First-principles data

At the OFR2 level, orthorhombic TaNb2Pd6Al3 [Cmmm] shows a cell volume per atom of 14.9 A^3/atom. At the r2SCAN meta-GGA level, tetragonal NbPt [P4/mmm] shows a cell volume per atom of 16.1 A^3/atom. According to DFT-LDA, zinc-blende beryllium selenide (-1.6% biaxial strain in the (110) plane) has a cell volume per atom of 16.1 A^3/atom. At the DFT (PBEsol) level, rhombohedral In5Al2P7 [R3m] shows a cell volume per atom of 23.9 A^3/atom. At the r2SCAN meta-GGA level, monoclinic Ta2S5 [C2/c] shows a cell volume per atom of 21.9 A^3/atom. According to GFN1-xTB (tight binding), cubic TiPd7 [Fm-3m] (+1.5% biaxial strain in the (001) plane) has a cell volume per atom of 15.6 A^3/atom. At the PET-MAD-S 1.6 (machine-learned potential) level, monoclinic RbTlAu2Te2 [C2/m] shows a cell volume per atom of 31.9 A^3/atom. At the DFT (PBEsol) level, orthorhombic Al3BP3As [Pmm2] (-0.75% biaxial strain in the (001) plane) shows a cell volume per atom of 18.3 A^3/atom. At the r²SCAN+rVV10 level, orthorhombic TiSi3C4 [Pmm2] shows a cell volume per atom of 11.0 A^3/atom. According to PBEsol+D3(BJ), SrCa3O4 [Pm-3m] has a cell volume per atom of 14.0 A^3/atom. At the DFT (PBEsol) level, hexagonal Sc3GaC [P63/mmc] shows a cell volume per atom of 17.5 A^3/atom. At the DFT (PBEsol) level, hexagonal K2ZrH6 [P-62m] shows a cell volume per atom of 12.5 A^3/atom.